Calculations on MgCd2ZnO4 [Cmmm, no. 65] with DFT-LDA (remark: doubtful: it includes the strain energy of another functional's geometry) yield an enthalpy of mixing ΔH_mix from the Cmmm end members Cd3ZnO4 and Mg3ZnO4 of 91.08 meV/atom.